First-principles data

Compound  Case  Functional  Remark  Weakest principal silicon-29 hyperfine coupling [MHz]  Intermediate-magnitude principal value of the ²⁹Si hyperfine tensor [MHz]  ²⁹Si HF tensor principal value A_ii (largest in magnitude) [MHz]
diamond cubic Si  substitutional scandium dopant (Sc(Si)), charge 0, spin 1/2, about Cs symmetry, nucleus: Si with 4 Si at 2.35 to 2.36 Å, 7.19 Å from the atom with the most spin  HSE06  sensitive to the k-mesh; the isotropic part lacks core polarization  -2.63  -2.84  -6.23